Relaxed structures from a DFT study of the reaction O-H* + PCl3 → O-PCl2* + HCl (first ligand exchange) on hydroxylated monoclinic HfO2(-111), with 2.3 terminal OH and 2.3 bridging OH per nm²

They can include metastable forms, forms that only their symmetry keeps from distorting, and reference structures, such as a clean host or a free molecule. Many lattices were held, and may come from another functional. Learned potentials proposed many of the starting structures, and made any amorphous part.

A slab (3 Cl, 12 H, 36 Hf, 78 O and 1 P atoms), relaxed in r2SCAN+rVV10 with the first 45 atoms held:
130
Lattice="11.8704 0 0 -4.9449 11.0328 0 0 0 27.5" pbc="T T F"
H 5.751 0.775 6.004
H 0.148 4.439 6
H 6.411 8.122 6.001
O 6.536 0.742 6.556
O 0.933 4.409 6.553
O 7.196 8.091 6.554
H 7.313 2.317 6.789
H 1.708 5.995 6.787
H -3.897 9.674 6.787
O 7.827 3.063 7.194
O 2.221 6.74 7.193
O -3.384 10.418 7.194
O 10.59 0.437 7.717
O 4.985 4.115 7.717
O -0.62 7.793 7.717
O 4.18 0.523 7.891
O -1.425 4.201 7.891
O 4.84 7.878 7.891
O 1.743 1.992 8.309
Hf 9.5 2.307 8.263
O 8.008 5.67 8.308
Hf 3.895 5.984 8.263
O 2.403 9.348 8.307
Hf -1.71 9.662 8.263
Hf 6.26 0.164 8.485
O 8.253 0.694 8.528
Hf 3.756 2.563 8.468
Hf 0.655 3.841 8.484
O 2.648 4.372 8.528
Hf -1.849 6.241 8.467
Hf 6.92 7.519 8.484
O -2.957 8.05 8.527
Hf 4.416 9.918 8.467
Hf 0.508 0.409 8.787
Hf 6.774 4.087 8.787
Hf 1.168 7.764 8.787
O 5.817 2.116 9.188
O 0.213 5.793 9.187
O 6.478 9.47 9.187
O -0.556 2.245 9.378
O 5.71 5.923 9.378
O 0.104 9.6 9.378
O 8.502 3.201 9.728
O 2.897 6.879 9.728
O -2.708 10.556 9.728
O 3.7 2.767 10.435
O -1.906 6.445 10.437
O 4.361 10.122 10.434
O 6.612 0.151 10.782
O 1.003 3.832 10.785
O 7.274 7.505 10.786
O 0.205 0.298 10.94
O 6.471 3.975 10.936
O 0.866 7.652 10.939
Hf 5.491 1.98 11.293
Hf -0.119 5.659 11.3
Hf 6.153 9.333 11.292
Hf 5.994 5.957 11.535
Hf 0.392 9.634 11.54
O 4.225 0.414 11.613
Hf -0.27 2.282 11.555
O -1.382 4.089 11.616
O 4.882 7.768 11.612
O 9.625 1.681 11.679
O 4.014 5.362 11.671
O -1.585 9.038 11.677
Hf -2.7 10.852 11.748
Hf 8.515 3.491 11.753
Hf 2.903 7.171 11.752
Hf 8.359 0.115 11.984
Hf 2.751 3.797 11.982
Hf -2.843 7.471 11.991
O 1.765 1.802 12.341
O 8.027 5.47 12.348
O 2.43 9.15 12.349
O 7.239 1.951 12.503
O 1.625 5.625 12.513
O -3.972 9.304 12.504
O 4.547 3.011 12.838
O 5.207 10.358 12.839
O -1.056 6.678 12.86
O -0.285 2.539 13.591
O 5.974 6.213 13.566
O 0.389 9.895 13.568
O 8.81 3.53 13.933
O 3.187 7.203 13.918
O -2.412 10.89 13.906
O 2.424 3.658 14.077
O -3.185 7.334 14.082
O 3.082 11.008 14.079
Hf 1.469 1.682 14.494
Hf 7.709 5.36 14.482
Hf 2.126 9.04 14.503
O 5.599 1.399 14.724
O 6.253 8.742 14.741
Hf 7.592 1.927 14.792
Hf 4.489 3.213 14.801
O -0.035 5.073 14.797
Hf 1.972 5.6 14.802
Hf -1.118 6.907 14.842
Hf -3.624 9.288 14.784
Hf 5.151 10.56 14.804
O 0.241 0.086 14.992
O 6.502 3.773 14.997
Hf 4.992 7.148 15.03
O 0.901 7.452 14.997
Hf -0.602 10.836 15.02
Hf -1.265 3.454 15.091
O 9.663 1.543 15.39
O 4.053 5.249 15.394
O -1.553 8.95 15.369
O 3.271 1.661 15.558
O -2.393 5.354 15.574
O 3.918 9.013 15.569
O 0.472 2.683 16.075
O 6.67 6.39 16.088
O 1.069 10.074 16.091
H 0.974 3.433 16.496
H 7.191 7.148 16.472
H 1.586 10.824 16.493
O 7.301 1.353 16.724
O 1.728 4.987 16.731
O -3.879 8.666 16.718
H 2.539 4.941 17.246
H -3.068 8.664 17.236
H 8.092 1.316 17.269
Cl -0.89 6.791 17.759
Cl 10.152 3.667 17.928
P 9.29 5.593 18.09
Cl 9.309 5.686 20.156

A slab (2 Cl, 11 H, 36 Hf, 78 O and 1 P atoms), relaxed in r2SCAN+rVV10 with the first 45 atoms held:
128
Lattice="11.8704 0 0 -4.9449 11.0328 0 0 0 27.5" pbc="T T F"
H 5.751 0.775 6.004
H 0.148 4.439 6
H 6.411 8.122 6.001
O 6.536 0.742 6.556
O 0.933 4.409 6.553
O 7.196 8.091 6.554
H 7.313 2.317 6.789
H 1.708 5.995 6.787
H -3.897 9.674 6.787
O 7.827 3.063 7.194
O 2.221 6.74 7.193
O -3.384 10.418 7.194
O 10.59 0.437 7.717
O 4.985 4.115 7.717
O -0.62 7.793 7.717
O 4.18 0.523 7.891
O -1.425 4.201 7.891
O 4.84 7.878 7.891
O 1.743 1.992 8.309
Hf 9.5 2.307 8.263
O 8.008 5.67 8.308
Hf 3.895 5.984 8.263
O 2.403 9.348 8.307
Hf -1.71 9.662 8.263
Hf 6.26 0.164 8.485
O 8.253 0.694 8.528
Hf 3.756 2.563 8.468
Hf 0.655 3.841 8.484
O 2.648 4.372 8.528
Hf -1.849 6.241 8.467
Hf 6.92 7.519 8.484
O -2.957 8.05 8.527
Hf 4.416 9.918 8.467
Hf 0.508 0.409 8.787
Hf 6.774 4.087 8.787
Hf 1.168 7.764 8.787
O 5.817 2.115 9.188
O 0.213 5.793 9.187
O 6.478 9.47 9.187
O -0.555 2.245 9.378
O 5.71 5.923 9.378
O 0.105 9.6 9.378
O 8.502 3.201 9.728
O 2.897 6.879 9.728
O -2.708 10.556 9.728
O 3.702 2.766 10.433
O -1.907 6.447 10.434
O 4.361 10.125 10.442
O 6.618 0.148 10.791
O 1.005 3.829 10.777
O 7.269 7.518 10.793
O 0.208 0.295 10.943
O 6.472 3.974 10.938
O 0.863 7.656 10.937
Hf 5.499 1.978 11.293
Hf -0.115 5.654 11.292
Hf 6.136 9.345 11.311
Hf -0.268 2.279 11.542
Hf 5.995 5.958 11.54
Hf 0.392 9.637 11.548
O 4.225 0.415 11.599
O -1.383 4.09 11.607
O 4.881 7.768 11.62
O 9.628 1.678 11.684
O 4.018 5.364 11.672
O -1.593 9.04 11.679
Hf -2.691 10.863 11.743
Hf 8.512 3.488 11.751
Hf 2.899 7.173 11.752
Hf 8.371 0.109 12.013
Hf 2.754 3.799 11.976
Hf -2.849 7.465 11.979
O 1.77 1.805 12.342
O 8.033 5.473 12.341
O 2.419 9.151 12.358
O 7.241 1.943 12.511
O 1.624 5.627 12.494
O -3.968 9.31 12.53
O 4.551 3.01 12.834
O -1.068 6.681 12.843
O 5.204 10.343 12.88
O -0.27 2.558 13.566
O 5.988 6.209 13.572
O 0.367 9.904 13.579
O 8.795 3.537 13.911
O 3.178 7.189 13.906
O -2.395 10.902 13.9
O 2.425 3.671 14.068
O -3.203 7.327 14.087
O 3.083 11.003 14.108
Hf 1.469 1.702 14.498
Hf 7.733 5.348 14.492
Hf 2.112 9.037 14.507
O 5.593 1.394 14.741
O -0.021 5.079 14.734
Hf -3.61 9.309 14.705
Hf 7.59 1.925 14.803
Hf 4.495 3.223 14.797
Hf 1.973 5.607 14.797
Hf -1.125 6.89 14.809
O 6.27 8.739 14.783
O 0.258 0.09 14.93
Hf 5.148 10.561 14.893
Hf -1.265 3.474 15.029
O 6.508 3.768 14.999
Hf 4.986 7.146 15.021
O 0.884 7.452 15.001
Hf -0.607 10.839 15.054
O 9.661 1.589 15.368
O 4.052 5.254 15.397
O -1.597 8.925 15.356
O 3.271 1.692 15.538
O 3.899 8.971 15.544
O -2.354 5.342 15.57
O 0.413 2.718 16.078
O 6.655 6.346 16.101
O 1.063 10.066 16.097
H 0.929 3.464 16.495
H 1.586 10.812 16.505
H 7.179 7.029 16.554
O 7.32 1.312 16.724
O 1.692 5.003 16.719
O -3.902 8.809 16.807
H 8.101 1.261 17.284
H 2.475 4.967 17.277
Cl 5.705 10.521 17.669
Cl 1.965 0.208 17.96
P -4.203 9.535 18.116

A slab (2 Cl, 11 H, 36 Hf, 78 O and 1 P atoms), relaxed in r2SCAN+rVV10 with the first 45 atoms held:
128
Lattice="11.8704 0 0 -4.9449 11.0328 0 0 0 27.5" pbc="T T F"
H 5.751 0.775 6.004
H 0.148 4.439 6
H 6.411 8.122 6.001
O 6.536 0.742 6.556
O 0.933 4.409 6.553
O 7.196 8.091 6.554
H 7.313 2.317 6.789
H 1.708 5.995 6.787
H -3.897 9.674 6.787
O 7.827 3.063 7.194
O 2.221 6.74 7.193
O -3.384 10.418 7.194
O 10.59 0.437 7.717
O 4.985 4.115 7.717
O -0.62 7.793 7.717
O 4.18 0.523 7.891
O -1.425 4.201 7.891
O 4.84 7.878 7.891
O 1.743 1.992 8.309
Hf 9.5 2.307 8.263
O 8.008 5.67 8.308
Hf 3.895 5.984 8.263
O 2.403 9.348 8.307
Hf -1.71 9.662 8.263
Hf 6.26 0.164 8.485
O 8.253 0.694 8.528
Hf 3.756 2.563 8.468
Hf 0.655 3.841 8.484
O 2.648 4.372 8.528
Hf -1.849 6.241 8.467
Hf 6.92 7.519 8.484
O -2.957 8.05 8.527
Hf 4.416 9.918 8.467
Hf 0.508 0.409 8.787
Hf 6.774 4.087 8.787
Hf 1.168 7.764 8.787
O 5.817 2.115 9.188
O 0.213 5.793 9.187
O 6.478 9.47 9.187
O -0.555 2.245 9.378
O 5.71 5.923 9.378
O 0.105 9.6 9.378
O 8.502 3.201 9.728
O 2.897 6.879 9.728
O -2.708 10.556 9.728
O 3.7 2.765 10.432
O -1.909 6.442 10.433
O 4.363 10.122 10.438
O 6.611 0.148 10.789
O 1.005 3.828 10.778
O 7.274 7.515 10.792
O 0.209 0.293 10.941
O 6.47 3.975 10.935
O 0.862 7.658 10.94
Hf 5.495 1.979 11.291
Hf -0.112 5.653 11.288
Hf 6.147 9.337 11.293
Hf -0.268 2.277 11.542
Hf 5.995 5.956 11.542
O 4.222 0.415 11.603
O -1.381 4.086 11.612
O 4.886 7.77 11.614
Hf 0.386 9.638 11.573
O 9.626 1.674 11.676
O 4.021 5.367 11.674
O -1.595 9.038 11.689
Hf -2.689 10.861 11.75
Hf 8.512 3.485 11.751
Hf 2.901 7.179 11.751
Hf 8.356 0.115 11.992
Hf 2.755 3.803 11.973
Hf -2.848 7.46 11.984
O 1.768 1.803 12.343
O 8.03 5.464 12.345
O 2.424 9.156 12.352
O 7.235 1.946 12.503
O 1.629 5.636 12.489
O -3.972 9.311 12.534
O 4.552 3.013 12.829
O -1.068 6.669 12.834
O 5.213 10.345 12.856
O -0.283 2.528 13.571
O 5.991 6.223 13.574
O 0.375 9.913 13.602
O 8.8 3.516 13.917
O 3.193 7.205 13.912
O -2.397 10.91 13.929
O 2.422 3.681 14.055
O -3.21 7.31 14.081
O 3.092 11.016 14.084
Hf 1.469 1.702 14.501
Hf 7.738 5.346 14.495
Hf 2.109 9.046 14.504
O -0.011 5.054 14.72
Hf -3.604 9.301 14.713
O 5.588 1.398 14.762
Hf 7.585 1.921 14.812
Hf 4.494 3.237 14.79
Hf 1.98 5.608 14.794
Hf -1.113 6.864 14.796
O 6.284 8.749 14.816
Hf 5.155 10.568 14.82
O 0.255 0.088 14.991
Hf -1.262 3.46 15.037
O 6.509 3.771 14.992
Hf 4.992 7.151 15.027
O 0.895 7.44 14.993
Hf -0.615 10.86 15.129
O -1.558 8.88 15.261
O 9.668 1.562 15.403
O 4.054 5.263 15.396
O 3.262 1.738 15.524
O -2.349 5.324 15.569
O 3.927 9.013 15.554
O 0.417 2.714 16.088
O 6.659 6.347 16.104
O 1.115 10.059 16.085
H 0.934 3.467 16.493
H 1.616 10.792 16.531
H 7.171 7.035 16.564
O 7.315 1.345 16.738
O 1.692 4.996 16.711
O -3.733 8.783 16.796
H 8.095 1.323 17.301
H 2.467 4.961 17.281
P -2.496 8.63 17.717
Cl -1.674 10.714 17.651
Cl -3.37 8.822 19.593

A slab (2 Cl, 11 H, 36 Hf, 78 O and 1 P atoms), relaxed in r2SCAN+rVV10 with the first 45 atoms held:
128
Lattice="11.8704 0 0 -4.9449 11.0328 0 0 0 27.5" pbc="T T F"
H 5.751 0.775 6.004
H 0.148 4.439 6
H 6.411 8.122 6.001
O 6.536 0.742 6.556
O 0.933 4.409 6.553
O 7.196 8.091 6.554
H 7.313 2.317 6.789
H 1.708 5.995 6.787
H -3.897 9.674 6.787
O 7.827 3.063 7.194
O 2.221 6.74 7.193
O -3.384 10.418 7.194
O 10.59 0.437 7.717
O 4.985 4.115 7.717
O -0.62 7.793 7.717
O 4.18 0.523 7.891
O -1.425 4.201 7.891
O 4.84 7.878 7.891
O 1.743 1.992 8.309
Hf 9.5 2.307 8.263
O 8.008 5.67 8.308
Hf 3.895 5.984 8.263
O 2.403 9.348 8.307
Hf -1.71 9.662 8.263
Hf 6.26 0.164 8.485
O 8.253 0.694 8.528
Hf 3.756 2.563 8.468
Hf 0.655 3.841 8.484
O 2.648 4.372 8.528
Hf -1.849 6.241 8.467
Hf 6.92 7.519 8.484
O -2.957 8.05 8.527
Hf 4.416 9.918 8.467
Hf 0.508 0.409 8.787
Hf 6.774 4.087 8.787
Hf 1.168 7.764 8.787
O 5.817 2.115 9.188
O 0.213 5.793 9.187
O 6.478 9.47 9.187
O -0.555 2.245 9.378
O 5.71 5.923 9.378
O 0.105 9.6 9.378
O 8.502 3.201 9.728
O 2.897 6.879 9.728
O -2.708 10.556 9.728
O 3.706 2.774 10.432
O -1.905 6.457 10.434
O 4.366 10.133 10.44
O 6.62 0.148 10.792
O 1.008 3.834 10.774
O 7.274 7.521 10.793
O 0.206 0.295 10.945
O 6.473 3.977 10.94
O 0.862 7.655 10.937
Hf 5.498 1.979 11.294
Hf -0.115 5.657 11.289
Hf 6.14 9.343 11.307
Hf -0.267 2.285 11.538
Hf 5.997 5.965 11.543
Hf 0.392 9.638 11.544
O 4.223 0.416 11.591
O -1.388 4.092 11.582
O 4.879 7.765 11.591
O 9.634 1.674 11.705
Hf 8.513 3.492 11.749
O 4.026 5.364 11.687
O -1.593 9.042 11.684
Hf -2.695 10.861 11.744
Hf 2.903 7.173 11.753
Hf 8.372 0.103 12.011
Hf 2.756 3.802 11.975
Hf -2.851 7.472 11.988
O 1.773 1.809 12.331
O 8.029 5.479 12.341
O 2.421 9.148 12.353
O 7.244 1.945 12.508
O 1.626 5.627 12.498
O -3.975 9.311 12.539
O 4.544 3 12.836
O -1.072 6.673 12.845
O 5.185 10.286 12.889
O -0.251 2.618 13.551
O 6.011 6.283 13.58
O 0.377 9.91 13.572
O 8.806 3.554 13.904
O 3.2 7.191 13.907
O -2.381 10.91 13.897
O 2.436 3.673 14.071
O -3.198 7.346 14.098
O 3.081 11.008 14.106
Hf 1.474 1.717 14.479
Hf 7.745 5.361 14.489
Hf 2.123 9.037 14.501
O 5.59 1.397 14.738
Hf -3.597 9.342 14.729
O 0.223 0.139 14.799
Hf 7.592 1.937 14.783
Hf 4.492 3.216 14.801
O -0.01 5.087 14.755
Hf 1.985 5.613 14.798
Hf -1.117 6.895 14.809
O 6.504 3.77 14.949
Hf 5.147 10.579 14.892
Hf -1.258 3.485 15.028
O 0.897 7.455 14.993
O 6.317 8.765 14.958
Hf -0.595 10.837 15.045
Hf 4.998 7.155 15.052
O 9.659 1.604 15.341
O -1.573 8.911 15.346
O 4.06 5.259 15.397
O 3.904 8.971 15.537
O 3.261 1.673 15.564
O -2.352 5.346 15.574
O 0.417 2.705 16.081
O 6.65 6.281 16.092
O 1.073 10.071 16.094
H 0.935 3.451 16.493
H 1.595 10.823 16.492
O 7.317 1.338 16.709
O 1.709 4.997 16.718
O -3.645 9.63 16.845
H 7.054 6.702 16.864
H 8.093 1.291 17.276
H 2.494 4.964 17.273
Cl 5.568 10.706 17.648
P -4.292 9.908 18.188
Cl 6.898 7.975 18.791

A slab (2 Cl, 11 H, 36 Hf, 78 O and 1 P atoms), relaxed in r2SCAN+rVV10 with the first 45 atoms held:
128
Lattice="11.8704 0 0 -4.9449 11.0328 0 0 0 27.5" pbc="T T F"
H 5.751 0.775 6.004
H 0.148 4.439 6
H 6.411 8.122 6.001
O 6.536 0.742 6.556
O 0.933 4.409 6.553
O 7.196 8.091 6.554
H 7.313 2.317 6.789
H 1.708 5.995 6.787
H -3.897 9.674 6.787
O 7.827 3.063 7.194
O 2.221 6.74 7.193
O -3.384 10.418 7.194
O 10.59 0.437 7.717
O 4.985 4.115 7.717
O -0.62 7.793 7.717
O 4.18 0.523 7.891
O -1.425 4.201 7.891
O 4.84 7.878 7.891
O 1.743 1.992 8.309
Hf 9.5 2.307 8.263
O 8.008 5.67 8.308
Hf 3.895 5.984 8.263
O 2.403 9.348 8.307
Hf -1.71 9.662 8.263
Hf 6.26 0.164 8.485
O 8.253 0.694 8.528
Hf 3.756 2.563 8.468
Hf 0.655 3.841 8.484
O 2.648 4.372 8.528
Hf -1.849 6.241 8.467
Hf 6.92 7.519 8.484
O -2.957 8.05 8.527
Hf 4.416 9.918 8.467
Hf 0.508 0.409 8.787
Hf 6.774 4.087 8.787
Hf 1.168 7.764 8.787
O 5.817 2.116 9.188
O 0.213 5.793 9.187
O 6.478 9.47 9.187
O -0.556 2.245 9.378
O 5.71 5.923 9.378
O 0.104 9.6 9.378
O 8.502 3.201 9.728
O 2.897 6.879 9.728
O -2.708 10.556 9.728
O 3.699 2.772 10.431
O -1.908 6.448 10.438
O 4.368 10.122 10.439
O 6.613 0.147 10.784
O 1.001 3.835 10.779
O 7.28 7.518 10.799
O 0.21 0.29 10.944
O 6.469 3.975 10.935
O 0.861 7.657 10.942
Hf 5.493 1.981 11.29
Hf -0.119 5.66 11.301
Hf 6.15 9.334 11.292
Hf -0.269 2.281 11.54
Hf 5.997 5.959 11.54
O 4.219 0.417 11.588
O -1.384 4.085 11.612
O 4.885 7.771 11.606
Hf 0.387 9.638 11.563
O 9.627 1.669 11.675
O 4.021 5.368 11.676
O -1.595 9.041 11.695
Hf -2.688 10.868 11.745
Hf 8.51 3.48 11.75
Hf 2.901 7.177 11.751
Hf 8.357 0.111 11.99
Hf 2.751 3.804 11.974
Hf -2.836 7.453 12.003
O 1.764 1.814 12.334
O 8.028 5.46 12.345
O 2.429 9.154 12.347
O 7.231 1.939 12.499
O 1.628 5.635 12.497
O -3.969 9.308 12.549
O 4.545 3.01 12.831
O -1.076 6.657 12.862
O 5.219 10.335 12.863
O -0.284 2.532 13.571
O 5.99 6.238 13.571
O 0.396 9.943 13.582
O 8.793 3.496 13.905
O 3.198 7.208 13.912
O -2.408 10.943 13.906
O 2.419 3.681 14.063
O -3.221 7.303 14.108
O 3.098 11.017 14.082
Hf 1.468 1.713 14.5
Hf 7.734 5.334 14.487
Hf 2.113 9.049 14.498
Hf -3.593 9.313 14.69
O 5.586 1.403 14.752
Hf 7.581 1.917 14.804
Hf 4.49 3.233 14.793
O -0.016 5.064 14.755
Hf 1.971 5.617 14.796
Hf 5.159 10.569 14.825
Hf -1.13 6.877 14.857
O 6.296 8.753 14.869
O 0.264 0.09 15.013
Hf -1.269 3.461 15.038
O 6.502 3.767 14.989
Hf 4.993 7.148 15.029
O 0.892 7.453 14.97
Hf -0.615 10.856 15.096
O -1.567 8.926 15.174
O 9.667 1.559 15.413
O 4.054 5.266 15.399
O 3.26 1.725 15.54
O 9.501 5.281 15.549
O 3.925 9.016 15.554
O 0.414 2.718 16.094
O 6.656 6.33 16.11
O 1.104 10.062 16.076
H 0.928 3.474 16.494
H 7.189 7.012 16.547
H 1.607 10.799 16.516
O 7.306 1.339 16.735
O 1.7 5.013 16.721
O -3.657 8.75 16.828
H 8.095 1.311 17.284
H 2.491 4.97 17.267
Cl -1.199 7.331 17.71
Cl -1.598 10.642 17.726
P -2.763 8.807 18.063
